{"compound": "GaS(0001)/SnTe(110) heterojunction, fit 2", "method": "r2SCAN+rVV10 with HSE06 band edges", "VBO (GaS relative to SnTe) [eV]": -1.72, "CBO (GaS relative to SnTe) [eV]": 0.298}
{"compound": "P63/mmc MoS2(0001) on R-3 CaPdF6(01-12)", "method": "r2SCAN+rVV10 with HSE06 band edges", "VBO (MoS2 relative to CaPdF6) [eV]": 3.80, "CBO (MoS2 relative to CaPdF6) [eV]": 0.807}
{"compound": "P4/nmm BiOBr(001) on I-42d CuInSe2(110)", "method": "r2SCAN+rVV10 with HSE06 band edges", "VBO (BiOBr relative to CuInSe2) [eV]": -2.41, "CBO (BiOBr relative to CuInSe2) [eV]": -0.356}
{"compound": "F-43m ZnS(110) on P21/c Bi2O3(010)", "method": "r2SCAN+rVV10 with HSE06 band edges", "VBO (ZnS relative to Bi2O3) [eV]": 0.165, "CBO (ZnS relative to Bi2O3) [eV]": 0.508}
{"compound": "ε-GaSe(0001)/PbTi3O7(001) heterojunction", "method": "r2SCAN+rVV10 with HSE06 band edges", "VBO (GaSe relative to PbTi3O7) [eV]": 1.07, "CBO (GaSe relative to PbTi3O7) [eV]": -0.440}
{"compound": "Fm-3m CaSe(100) on Fm-3m KBr(100)", "method": "r2SCAN+rVV10 with HSE06 band edges", "VBO (CaSe relative to KBr) [eV]": 1.85, "CBO (CaSe relative to KBr) [eV]": -0.818}
{"compound": "InGaAs2(001) [zincblende (100)]/SrCN2(01-12) heterojunction", "method": "r2SCAN+rVV10 with HSE06 band edges", "VBO (InGaAs2 relative to SrCN2) [eV]": 2.25, "CBO (InGaAs2 relative to SrCN2) [eV]": -1.60}
{"compound": "CaF2(111)/Y2Si2O7(110) heterojunction", "method": "r2SCAN+rVV10 with HSE06 band edges", "VBO (CaF2 relative to Y2Si2O7) [eV]": -2.23, "CBO (CaF2 relative to Y2Si2O7) [eV]": 0.649}
{"compound": "BaSiF6(10-10)/AgTcO4(112) heterojunction", "method": "r2SCAN+rVV10 with HSE06 band edges", "VBO (BaSiF6 relative to AgTcO4) [eV]": -2.52, "CBO (BaSiF6 relative to AgTcO4) [eV]": 5.28}
{"compound": "Immm Li2PdO2(001) on P3221 SiO2(10-11), fit 2", "method": "r2SCAN+rVV10 with HSE06 band edges", "VBO (Li2PdO2 relative to SiO2) [eV]": 2.40}
{"compound": "CdGeAs2(110)/BeO(10-10) heterojunction", "method": "r2SCAN+rVV10 with HSE06 band edges", "VBO (CdGeAs2 relative to BeO) [eV]": 3.88, "CBO (CdGeAs2 relative to BeO) [eV]": -5.26}
{"compound": "P63mc AlN(0001)B on P-3m1 SrMg2N2(0001), fit 2", "method": "r2SCAN+rVV10 with HSE06 band edges", "VBO (AlN relative to SrMg2N2) [eV]": 1.12, "CBO (AlN relative to SrMg2N2) [eV]": 3.81}